Computed values

[ωB97M-V without VV10//ωB97X-D3(BJ)] gaseous AuMe(PH3), name: methyl(phosphine)gold: net dipole moment = 4.55 D